Computed values

* gas-phase reaction InCl2(NEtMe) → InCl2(NHMe) + C2H4: CCSD(T)//PBE0-D3(BJ) (remark: not checked against measurements) molar enthalpy of reaction, Δ_rH_m, at 298 K 79.2 kJ mol⁻¹
* the gas-phase reaction PH3 + HF → PH2F + H2: PBE0-D3(BJ) molar enthalpy of reaction, Δ_rH_m, at 298 K 20.4 kJ mol⁻¹, ΔS_rxn at 298 K and 1 bar -10 J/(mol K)
* gas-phase ligand-exchange reaction SiCl4 + Si2H6 → SiHCl3 + SiH3SiH2Cl: r²SCAN-D4//ωB97X-D3(BJ) (remark: not checked against measurements) H(products) − H(reactants) at 298 K 3.4 kJ mol⁻¹
* gas-phase ligand-exchange reaction MoI4 + BH3 → MoHI3 + BH2I: ωB97M-V//ωB97X-D3(BJ) (remark: not checked against measurements) H(products) − H(reactants) at 298 K 46.3 kJ mol⁻¹, ΔGr at 1 bar and 100 °C 31.0 kJ mol⁻¹, ΔGr at 1 bar and 200 °C 26.1 kJ mol⁻¹, ΔGr at 1 bar and 300 °C 21.1 kJ mol⁻¹, ΔGr at 1 bar and 400 °C 15.8 kJ mol⁻¹
* gas-phase reaction SiCl2(CH3)2 → SiClCH3 + CH3Cl: ωB97M-V//PBE0-D3(BJ) (remark: not checked against measurements) 298 K enthalpy of reaction 363.3 kJ mol⁻¹
* gas-phase reaction Ti(vinyl)(NMe2)3 → TiH(NMe2)3 + C2H2: ωB97M-V//PBE0-D3(BJ) (remark: not checked against measurements) molar enthalpy of reaction, Δ_rH_m, at 298 K 177.9 kJ mol⁻¹, ΔG (298 K, 1 bar) 138 kJ mol⁻¹, ΔG (500 K, 1 bar) 109 kJ mol⁻¹, ΔG (700 K, 1 bar) 79 kJ mol⁻¹
* gas-phase reaction Hf(MeCp)2(CH3)2 + SiH3NHSiH3 → Hf(N(SiH3)2)(MeCp)2(CH3) + CH4, second reactant: a molecular model of an imide bridge; surface modeled: silicon nitride: ωB97M-V//ωB97X-D3(BJ) (remark: not checked against measurements) H(products) − H(reactants) at 298 K -130.2 kJ mol⁻¹, ΔGr at 1 bar and 100 °C -105.0 kJ mol⁻¹, ΔGr at 1 bar and 200 °C -98.2 kJ mol⁻¹, ΔGr at 1 bar and 300 °C -91.2 kJ mol⁻¹, ΔGr at 1 bar and 400 °C -84.2 kJ mol⁻¹
* protonolysis reaction TiI4 + HN(CH3)2 → Ti(N(CH3)2)I3 + HI in the gas phase: CCSD(T)//ωB97X-D3(BJ) (remark: the same calculation in ωB97M-V missed its lab check on transition metals' reaction enthalpies) H(products) − H(reactants) at 298 K 18.2 kJ mol⁻¹
* the gas-phase reaction Al(CH3CH(CH2)CH3)2Cl → Al(CH3CH(CH2)CH3)(CH3CHCH2)Cl + CH3: PBE0-D3(BJ) (remark: not checked against measurements) 298 K enthalpy of reaction 310.0 kJ mol⁻¹, ΔS_rxn (298 K, 1 bar) 172 J/(mol K)
* reaction SnCl2(g) + Si2H6(g) → Sn(SiH3)Cl(g) + SiH3Cl(g): ωB97M-V//ωB97X-D3(BJ) (remark: not checked against measurements) H(products) − H(reactants) at 298 K 42.3 kJ mol⁻¹, ΔGr at 1 bar and 100 °C 38.6 kJ mol⁻¹, ΔGr at 1 bar and 200 °C 37.9 kJ mol⁻¹, ΔGr at 1 bar and 300 °C 37.4 kJ mol⁻¹, ΔGr at 1 bar and 400 °C 37.0 kJ mol⁻¹
* gas-phase reaction BH2OCH(CH2N(CH3)2)(CH3) → CH3CHCHN(CH3)CH3 + BH2OH: ωB97M-V//PBE0-D3(BJ) (remark: not checked against measurements) 298 K enthalpy of reaction 87.4 kJ mol⁻¹
* the gas-phase reaction GaMe2(NHtBu) → GaMe2(NH2) + Me2C=CH2: ωB97M(2)//PBE0-D3(BJ) (remark: not checked against measurements) molar enthalpy of reaction, Δ_rH_m, at 298 K 63.3 kJ mol⁻¹
* gas-phase reaction Al(iPr-amd)I2 → AlI2 + iPr-amd, iPr-amd: N,N'-diisopropylacetamidinate: r²SCAN+rVV10//PBE0-D3(BJ) (remark: not checked against measurements) 298 K enthalpy of reaction 486.4 kJ mol⁻¹
* gas-phase ligand-exchange reaction Ga(C2H5)3 + BH3 → GaH(C2H5)2 + BH2CH2CH3: PW6B95-D3(BJ)//ωB97X-D3(BJ) (remark: not checked against measurements) H(products) − H(reactants) at 298 K -31.9 kJ mol⁻¹
* the gas-phase addition WOCl4 + SiH2Cl2 → W(SiH2ClO)Cl5: ωB97M-V//ωB97X-D3(BJ) (remark: not checked against measurements) H(products) − H(reactants) at 298 K 11.0 kJ mol⁻¹, ΔGr at 1 bar and 100 °C 71.7 kJ mol⁻¹, ΔGr at 1 bar and 200 °C 89.1 kJ mol⁻¹, ΔGr at 1 bar and 300 °C 106.4 kJ mol⁻¹, ΔGr at 1 bar and 400 °C 123.7 kJ mol⁻¹
* reaction Zn(C2H5)2(g) + SiHCl3(g) → Zn(SiCl3)(C2H5)(g) + C2H6(g): CCSD(T)//ωB97X-D3(BJ) (remark: not checked against measurements) H(products) − H(reactants) at 298 K -48.1 kJ mol⁻¹
* gas-phase reaction Se(OEt)2 + NH3 → Se(NH2)(OEt) + EtOH: ωB97M-V//PBE0-D3(BJ) (remark: not checked against measurements) molar enthalpy of reaction, Δ_rH_m, at 298 K -3.5 kJ mol⁻¹, ΔG (298 K, 1 bar) -11 kJ mol⁻¹, ΔG (500 K, 1 bar) -18 kJ mol⁻¹, ΔG (700 K, 1 bar) -25 kJ mol⁻¹
* gas-phase reaction Zr(tBu)(OMe)3 → ZrH(OMe)3 + Me2C=CH2: PBE0-D3(BJ) (remark: not checked against measurements) molar enthalpy of reaction, Δ_rH_m, at 298 K 102.7 kJ mol⁻¹, ΔS_rxn at 298 K and 1 bar 168 J/(mol K)
* gas-phase reaction SiCl3OH → SiCl2OH + Cl: optB88-vdW//PBE0-D3(BJ) (remark: not checked against measurements) 298 K enthalpy of reaction 441.5 kJ mol⁻¹
* gas-phase reaction CH2CHCHCH2 → CH2CHCCH2 + H: ωB97M-V//PBE0-D3(BJ) 298 K enthalpy of reaction 413.6 kJ mol⁻¹
* formation of TiCl3 and HCl from TiCl4 and a free H atom via gas-phase abstraction: PW6B95-D3(BJ)//ωB97X-D3(BJ) (remark: the same calculation in ωB97M-V missed its lab check on transition metals' reaction enthalpies) H(products) − H(reactants) at 298 K -67.7 kJ mol⁻¹
* gas-phase abstraction Pt(acac)2 + H → Pt(CH3C(O)CHC(CH2)O)(acac) + H2, acac: acetylacetonate: PW6B95-D3(BJ)//ωB97X-D3(BJ) (remark: the same calculation in ωB97M-V missed its lab check on transition metals' reaction enthalpies) H(products) − H(reactants) at 298 K -44.4 kJ mol⁻¹
* the gas-phase insertion InF3 + SiCl2 → In(SiCl2F)F2: r²SCAN-D4//ωB97X-D3(BJ) H(products) − H(reactants) at 298 K -294.5 kJ mol⁻¹
* gas-phase reaction cyclo[C(CH2CH3)CH2CH2CH2CH] → cyclo[C(CH2)CH2CH2CH2CH] + CH3: optB88-vdW//PBE0-D3(BJ) 298 K enthalpy of reaction 292.5 kJ mol⁻¹
* the gas-phase reaction Al(EtCp)I2 → Al(cyclo[C(CH2)CHCHCHCH])I2 + CH3: PBE0-D3(BJ) (remark: not checked against measurements) 298 K enthalpy of reaction 323.9 kJ mol⁻¹, ΔS_rxn (298 K, 1 bar) 169 J/(mol K)
* the gas-phase reaction Si2H6 → SiH2 + SiH4: ωB97M-V//PBE0-D3(BJ) molar enthalpy of reaction, Δ_rH_m, at 298 K 217.2 kJ mol⁻¹, ΔG (298 K, 1 bar) 176 kJ mol⁻¹, ΔG (500 K, 1 bar) 148 kJ mol⁻¹, ΔG (700 K, 1 bar) 121 kJ mol⁻¹
* gas-phase ligand-exchange reaction Al(C2H5)3 + Al(CH3)3 → Al(C2H5)2(CH3) + Al(C2H5)(CH3)2: r²SCAN-D4//ωB97X-D3(BJ) (remark: not checked against measurements) H(products) − H(reactants) at 298 K -0.4 kJ mol⁻¹
* the gas-phase protolysis Rh(CH2CHCH2)(CO)2 + HCl → RhCl(CO)2 + CH3CHCH2: CCSD(T)//ωB97X-D3(BJ) (remark: the same calculation in ωB97M-V missed its lab check on transition metals' reaction enthalpies) H(products) − H(reactants) at 298 K 39.1 kJ mol⁻¹
* gas-phase reaction ZnHF → Zn + HF: ωB97M-V//PBE0-D3(BJ) (remark: not checked against measurements) molar enthalpy of reaction, Δ_rH_m, at 298 K 65.2 kJ mol⁻¹, ΔG (298 K, 1 bar) 35 kJ mol⁻¹, ΔG (500 K, 1 bar) 14 kJ mol⁻¹, ΔG (700 K, 1 bar) -7 kJ mol⁻¹
* gas-phase reaction Sn(iPr)(NMe2)3 + NH3 → Sn(NH2)(NMe2)3 + C3H8: PBE0-D3(BJ) (remark: not checked against measurements) molar enthalpy of reaction, Δ_rH_m, at 298 K -18.5 kJ mol⁻¹, ΔS_rxn at 298 K and 1 bar 25 J/(mol K)
* the gas-phase reaction Hf(CH3)2Cp2 + SiH3OH → Hf(OSiH3)(CH3)2Cp + CpH, second reactant: a molecular model of a lone silanol, in its smallest model; surface modeled: silica: ωB97M-V//ωB97X-D3(BJ) (remark: not checked against measurements) H(products) − H(reactants) at 298 K -5.0 kJ mol⁻¹, ΔGr at 1 bar and 100 °C -21.5 kJ mol⁻¹, ΔGr at 1 bar and 200 °C -24.8 kJ mol⁻¹, ΔGr at 1 bar and 300 °C -27.8 kJ mol⁻¹, ΔGr at 1 bar and 400 °C -30.6 kJ mol⁻¹
* gas-phase reaction Al(MeCp)(CH3)2 → Al(CH3)2 + MeCp: RPBE//PBE0-D3(BJ) (remark: not checked against measurements) 298 K enthalpy of reaction 257.3 kJ mol⁻¹